DFT results

Within r2SCAN, GaBAl3N5 [Cm] (remark: doubtful: the cell and its end members may not have kept one structure) is found to have an energy of mixing from Ga2Al3N5 and B2Al3N5 in the Imm2 structure of 36.85 meV/atom.